DFT results

crystal, symmetry, theory, remark, mixing energy relative to RbNbO3 and RbTaO3 in the P4mm structure [meV atom⁻¹]
tetragonal ordered RbTa0.5Nb0.5O3, I4mm, optB86b-vdW, doubtful: it includes the strain energy of another functional's geometry, 0.432